| compound | symmetry | method | electron effective mass [m0] |
|---|---|---|---|
| Ga4AlP3As2 | R3m | DFT (LDA) | 0.14 |